Calculated properties

When a neutral Al vacancy defect (Vac_Al) in Ag7Al (space group P4/mmm, #123) (32-site supercell) is calculated with HISS, the near-Fermi-level density of states (DOS, window half-width ≈ 0.4 eV) is 0.243 states/eV per atom.

We ran PBEsol on La4In3 (space group R-3, #148) and found that its near-Fermi-level density of states (DOS, window half-width ≈ 0.4 eV) is 1.024 states/eV per atom, its G_VRH is 17.97 GPa, its polycrystalline Young's modulus (Hill) is 48.08 GPa, its c11 is 83.10 GPa, its c12 is 39.96 GPa and its c13 is 25.87 GPa.

We ran LDA on a Bi dopant on a Sb site (Bi_Sb) in Y2Sc2CSb2 (space group I4/mmm, #139) (substitution level 1/10) and found that its near-Fermi-level density of states (DOS, window half-width ≈ 0.4 eV) is 0.721 states/eV per atom.

We ran r2SCAN on neutral antisite Al on the Pt sublattice (Al_Pt) in PtNiAl2 (space group I-4m2, #119) (36-site supercell) and found that its near-Fermi-level density of states (DOS, window half-width ≈ 0.4 eV) is 0.216 states/eV per atom.

We ran r2SCAN on a Pt dopant on a Pd site (Pt_Pd) in BaPd2Al9 (space group P6/mmm, #191) (substitution level 1/4) and found that its near-Fermi-level density of states (DOS, window half-width ≈ 0.4 eV) is 0.337 states/eV per atom.

When AgCuNiSn (space group Ama2) is calculated with vdW-DF-cx, the near-Fermi-level density of states (DOS, window half-width ≈ 0.4 eV) is 0.444 states/eV per atom.

When a C dopant on a N site (C_N) in GaAlNP (space group P-4m2, #115) (substitution level 1/8) is calculated with LDA, the near-Fermi-level density of states (DOS, window half-width ≈ 0.4 eV) is 0.183 states/eV per atom.

We ran PBEsol on Co substituting for Cu in CsCu4S3 (space group P4/mmm) (1 in 16) and found that its near-Fermi-level density of states (DOS, window half-width ≈ 0.4 eV) is 0.508 states/eV per atom, its spin polarization P close to the Fermi level is -5.65 %, its total magnetic moment per cell is 2.703 μ_B and its highest spin moment of any atom is 1.736 μ_B.